DFT results

[PBEsol] V4SiSb2 [C2/c]: density of states within about 0.4 eV of the Fermi level = 0.844 states/eV per atom
[r2SCAN] MoCo4Pt [F-43m], Mo_{Pt}^0, relative to the pure elements, supercell of 24 atoms: formation energy = -0.06 eV